Calculated properties

1. aluminum (Al) [Fm-3m], freestanding 1.2 nm (100) film, 6-monolayer film, J ∥ [011], 300 K: PBEsol on rescaled r2SCAN geometries (remark: not checked against measurements) ballistic conductance per width (Fermi level shifted by -0.2 eV) 20.4 G₀/nm, ballistic conductance per width (Fermi level shifted by -0.1 eV) 21.2 G₀/nm, ballistic conductance per width (Fermi level shifted by +0.1 eV) 22.6 G₀/nm, ballistic conductance per width (Fermi level shifted by +0.2 eV) 22.9 G₀/nm